First-principles data

r2SCAN meta-GGA predicts that Ti₃C₂N (space group Immm) (pressure: 6 GPa) has a V/N of 10 Å^3/atom.